DFT results

1. BiCr3B4O12(01-12) (R32, #155), top layer O, then BiBO (out of BiCrB2O2) and O, from the bulk band edges: HSE06 ionization potential 6.2 eV
2. Ca2Ru2O7 (Fd-3m), neutral O vacancy, site 8a at 0.12 0.12 0.12, O-rich: r²SCAN unrelaxed formation energy 3.11 eV, change of net moment 0.0 μB